Simulation summary

hybrid DFT (HSE06) gives Pb_Ge or Pb_Si at the Ge/Si(111) interface (2D concentration of 1.95×10¹⁴ atoms per cm²) an energy of segregation from the silicon interior to the interface of -0.09 eV, an energy of segregation from the germanium interior to the interface of -0.12 eV, a solute energy difference (germanium interior minus silicon interior) of 0.04 eV and a band alignment shift δ(E_Ge − E_Si) of -0.03 eV. hybrid DFT (HSE06) gives S substituting for Si at the NiSi(212)/Si(001) interface (2D concentration of 1.69×10¹⁴ atoms per cm²) (remark: the contact is strongly strained; a lone dopant may differ; an idealized interface; the same calculation in r2SCAN failed its lab check) an interfacial segregation energy relative to bulk NiSi of -1.26 eV. hybrid DFT (HSE06) predicts that an interstitial chlorine atom at the interface of SiO2 grown on (001)-oriented Si0.75Ge0.25 (2D concentration of 1.66×10¹⁴ atoms per cm²) (remark: another sort of site lies lower; a nearly equal site gives another shift; this method puts another site lower; a lone dopant may differ; an idealized interface; this method failed its lab check) has an interfacial segregation energy relative to bulk Si0.75Ge0.25 of -1.92 eV. DFT (r2SCAN) predicts that Al substituting for Ga at the Pd(001)/GaAs(001) interface (2D concentration of 1.56×10¹⁴ atoms per cm²) (remark: an idealized interface; this method failed its lab check on Si and Ge) has an interfacial segregation energy relative to bulk GaAs of -0.16 eV and a ΔSBH for electrons (doped − undoped) of -0.01 eV. DFT (r2SCAN) gives In substituting for Si at the TiSi(001)/Si(111) interface (2D concentration of 0.49×10¹⁴ atoms per cm²) (remark: a nearly equal site gives another shift; the contact is strongly strained; an idealized interface; this method failed its lab check) an energy of segregation from the silicon interior to the interface of -0.91 eV and an interfacial segregation energy relative to bulk TiSi of -1.07 eV. DFT (r2SCAN) predicts that N in place of Si at the interface of NiSi(100) on Si(111) (1.3×10¹⁴ per cm²) (remark: another sort of site lies lower; the contact is strongly strained; an idealized interface; this method failed its lab check) has an energy of segregation from the silicon interior to the interface of -1.95 eV, an interfacial segregation energy relative to bulk NiSi of -3.33 eV and a ΔE for impurity transfer (bulk Si → bulk NiSi) of 1.38 eV. hybrid DFT (HSE06) gives the O interstitial at the interface between Ge and the Si(001) substrate (2D concentration of 1.69×10¹⁴ atoms per cm²) (remark: a nearly equal site gives another shift) an energy of segregation from the silicon interior to the interface of -0.06 eV, an energy of segregation from the germanium interior to the interface of -1.68 eV, a solute energy difference (germanium interior minus silicon interior) of 1.63 eV and a band alignment shift δ(E_Ge − E_Si) of 0.06 eV. DFT (r2SCAN) predicts that TiC(111)/4H-SiC(0001) contact with interfacial P_Si substitution (2D concentration of 3.05×10¹⁴ atoms per cm²) (remark: the reference site may not be converged; a lone dopant may differ; an idealized interface; this method failed its lab check on Si and Ge) has a difference in dopant formation energy, interface minus bulk 4H-SiC of -1.71 eV. DFT (r2SCAN) gives C substituting for Ge or Si at the interface between Si0.5Ge0.5 and the Ge(001) substrate (2D concentration of 0.78×10¹⁴ atoms per cm²) (remark: the alloy is an ordered stand-in) an energy of segregation from the germanium interior to the interface of -0.17 eV, an interfacial segregation energy relative to bulk Si0.5Ge0.5 of -0.01 eV and a shift in band alignment of Si0.5Ge0.5 with respect to germanium of 0.00 eV. DFT (r2SCAN) predicts that Te substituting for Si at the TiSi(001)/Si(111) interface (2D concentration of 1.95×10¹⁴ atoms per cm²) (remark: the contact is strongly strained; a lone dopant may differ; an idealized interface; this method failed its lab check) has an energy of segregation from the silicon interior to the interface of -1.37 eV and an interfacial segregation energy relative to bulk TiSi of -1.17 eV. hybrid DFT (HSE06) predicts that N in place of Ge or Si at the interface of Si0.75Ge0.25 on Si(001) (1.69×10¹⁴ per cm²) (remark: another sort of site lies lower; the alloy is an ordered stand-in; a nearly equal site gives another shift) has an energy of segregation from the silicon interior to the interface of -0.14 eV, an interfacial segregation energy relative to bulk Si0.75Ge0.25 of -0.02 eV, a ΔE for impurity transfer (bulk Si → bulk Si0.75Ge0.25) of -0.12 eV and a shift in band alignment of Si0.75Ge0.25 with respect to silicon of 0.05 eV. hybrid DFT (HSE06) predicts that Li_i at the Si0.75Ge0.25/Si(001) heterointerface (2D concentration of 1.69×10¹⁴ atoms per cm²) (remark: the alloy is an ordered stand-in) has an energy of segregation from the silicon interior to the interface of -0.07 eV, an interfacial segregation energy relative to bulk Si0.75Ge0.25 of 0.01 eV and a ΔE for impurity transfer (bulk Si → bulk Si0.75Ge0.25) of -0.08 eV. DFT (r2SCAN) gives H as an interstitial at the interface of Y3Si5(0001) on Si(111) (0.65×10¹⁴ per cm²) (remark: an idealized interface; this method failed its lab check) an energy of segregation from the silicon interior to the interface of -2.53 eV, an interfacial segregation energy relative to bulk Y3Si5 of -0.59 eV and a ΔSBH for electrons (doped − undoped) of 0.00 eV. DFT (r2SCAN) gives Sb in place of Si at the interface of SiO2 on Si(001), abrupt model (1.69×10¹⁴ per cm²) (remark: a nearly equal site gives another shift; an idealized interface; this method failed its lab check) an energy of segregation from the silicon interior to the interface of 0.13 eV. DFT (r2SCAN) gives Te substituting for Si at the NiSi(100)/Si(111) interface (2D concentration of 1.3×10¹⁴ atoms per cm²) (remark: the contact is strongly strained; the reference site may not be converged; an idealized interface; this method failed its lab check) an energy of segregation from the silicon interior to the interface of -1.48 eV, an interfacial segregation energy relative to bulk NiSi of -1.29 eV and a ΔE for impurity transfer (bulk Si → bulk NiSi) of -0.19 eV. hybrid DFT (HSE06) predicts that interstitial F at the Al(001)/Si(001) interface (2D concentration of 1.69×10¹⁴ atoms per cm²) (remark: another sort of site lies lower; the contact is strongly strained; a lone dopant may differ; an idealized interface; the same calculation in r2SCAN failed its lab check) has an energy of segregation from the silicon interior to the interface of -2.25 eV, an energy of segregation from the aluminum interior to the interface of -1.64 eV and a solute energy difference (aluminum interior minus silicon interior) of -0.62 eV.